{"formula": "cubic AlB3N4", "sg": "P-43m, #215", "xc": "PET-OMAD-S (machine-learned potential)", "v_L (polycrystal) [km s⁻¹]": 13.29, "polycrystalline transverse sound velocity [km s⁻¹]": 8.144, "Debye temperature from elastic constants [K]": 1402}
{"formula": "cubic Pb2Si", "sg": "Fm-3m, #225", "xc": "DFT-PBE", "cell volume per atom [Å3/atom]": 29.9}
{"formula": "L10 PtZn", "case": "under 2.5 GPa", "xc": "DFT (LDA)", "remark": "without LO-TO splitting", "highest phonon wavenumber at q = 0 (without LO–TO splitting) [cm^-1]": 217}
{"formula": "hexagonal PtGe", "sg": "P63/mmc, #194", "xc": "PET-MAD-S 1.6 (machine-learned potential)", "lowest zone-center optical phonon frequency (negative if imaginary) [cm^-1]": 65.54}